DFT results

## In2GaAlO6 in Cm, +2% biaxial strain in the (001) plane
PBEsol results
strain energy: 5.929 meV atom⁻¹
average in-plane stress (σ_xx + σ_yy)/2 (tensile > 0): 4.177 GPa

## AlBNAs in R3m, ε_biax = -2.25% in the (0001) plane, all other strains zero
CHGNet 0.3.0 (machine-learned potential) results
strain energy: 8.650 meV atom⁻¹
average in-plane stress (σ_xx + σ_yy)/2 (tensile > 0): -5.014 GPa

## AuLuGe in P6_3mc, uniaxially strained by +1.5% along [11-20]
PBE results
strain energy: 1.268 meV atom⁻¹
uniaxial tensile stress (negative in compression): 1.408 GPa

## AlGaCu2O4 in P-3m1, +3% (0001) biaxial strain
PBEsol+D3 results
strain energy: 17.93 meV atom⁻¹
average in-plane stress (σ_xx + σ_yy)/2 (tensile > 0): 8.638 GPa

## PdFe in R-3m, -1% (0001) biaxial strain
MACE-MPA-0 (machine-learned potential) results
strain energy: 3.122 meV atom⁻¹
average in-plane stress (σ_xx + σ_yy)/2 (tensile > 0): -3.649 GPa

## zinc blende AlP, -1% (001) biaxial strain
PBEsol results
strain energy: 1.641 meV atom⁻¹
average in-plane stress (σ_xx + σ_yy)/2 (tensile > 0): -1.299 GPa

## TaLi7O6 in R3, uniaxially strained by -1% along [0001]
MACE-MPA-0 (machine-learned potential) results
strain energy: 0.417 meV atom⁻¹
uniaxial tensile stress (negative in compression): -1.387 GPa

## CaLiSb in P4/nmm, +3% (001) biaxial strain
WC results
strain energy: 9.488 meV atom⁻¹
average in-plane stress (σ_xx + σ_yy)/2 (tensile > 0): 1.931 GPa

## Nb2PbSrO6 in P4/mmm, ε_biax = +3% in the (001) plane, all other strains zero
SevenNet-l3i5 (machine-learned potential) results
strain energy: 29.21 meV atom⁻¹
average in-plane stress (σ_xx + σ_yy)/2 (tensile > 0): 10.65 GPa

## SnHfSrBaO6 in Pmmm, uniaxially strained by +0.8% along [010]
PET-OMAD-S (machine-learned potential) results
strain energy: 0.631 meV atom⁻¹
uniaxial tensile stress (negative in compression): 1.834 GPa

## NiPd3Ge2Si2 in Pm, uniaxially strained by +0.75% along [100]
MACE-MPA-0 (machine-learned potential) results
strain energy: 0.329 meV atom⁻¹
uniaxial tensile stress (negative in compression): 0.951 GPa

## Hf2Mo2C3 in R3m, +3% biaxial strain in the (11-20) plane
PET-MAD-S 1.6 (machine-learned potential) results
strain energy: 29.02 meV atom⁻¹
average in-plane stress (σ_xx + σ_yy)/2 (tensile > 0): 11.97 GPa

## CdZnSSe in P3m1, +2% biaxial strain in the (0001) plane, other dimensions held
PBE results
strain energy: 6.550 meV atom⁻¹
average in-plane stress (σ_xx + σ_yy)/2 (tensile > 0): 2.273 GPa

## NiCo2Si6 in P-3m1, -0.5% (0001) biaxial strain
PET-OMat-S (machine-learned potential) results
strain energy: 0.542 meV atom⁻¹
average in-plane stress (σ_xx + σ_yy)/2 (tensile > 0): -1.385 GPa

## HfTiGe2 in Pmma, +3% biaxial strain in the (001) plane
PBEsol results
remark: doubtful
strain energy: 17.59 meV atom⁻¹

## ReMo2TaS8 in Pmm2, -0.5% (010) biaxial strain
r2SCAN+D3(BJ) results
strain energy: 0.846 meV atom⁻¹
average in-plane stress (σ_xx + σ_yy)/2 (tensile > 0): -1.422 GPa

## PdCo3B2 in Fmm2, uniaxial ε_[001] = +3%, ε_⊥ = 0
PBEsol results
remark: doubtful
strain energy: 9.629 meV atom⁻¹

## Mn2As in P4/nmm, -1.2% uniaxial strain along [110]
MACE-MPA-0 (machine-learned potential) results
strain energy: 1.086 meV atom⁻¹
uniaxial tensile stress (negative in compression): -2.063 GPa

## NbTaV2O8 in C2/m, +1.5% (100) biaxial strain
PET-OMat-S (machine-learned potential) results
strain energy: 4.188 meV atom⁻¹
average in-plane stress (σ_xx + σ_yy)/2 (tensile > 0): 3.990 GPa

## GeSb2Se2Te2 in R3m, uniaxially strained by +1% along [11-20]
rev-vdW-DF2 results
strain energy: 0.482 meV atom⁻¹
uniaxial tensile stress (negative in compression): 0.546 GPa

## TiO2 in Pnma, applied [100]–[010] shear of +1.5%
Buckingham (force field) results
remark: doubtful: it relaxed to a cell whose proportions differ from the given one's by over 8%
strain energy: 0.244 meV atom⁻¹
stress in shear: 0.290 GPa

## As2Se3, sheet, +1.2% uniaxial strain along a shortest lattice vector
LDA results
strain energy: 0.822 meV atom⁻¹
uniaxial stress (tension positive): 0.765 N/m

## MoSTe, sheet, +2% biaxial strain in its plane
PBE results
strain energy: 9.578 meV atom⁻¹
average in-plane stress σ_2D (+ tensile, − compressive): 2.372 N/m

## SnSi4 in R-3m, -2.4% (10-10) biaxial strain
PBE results
strain energy: 13.79 meV atom⁻¹
average in-plane stress (σ_xx + σ_yy)/2 (tensile > 0): -3.951 GPa